| Compound | Symmetry | System | Method | Largest displacement of a host atom [Å] |
|---|---|---|---|---|
| Ge2Si3 | Imma | neutral Si interstitial, 50-atom cell | r²SCAN | 0.123 |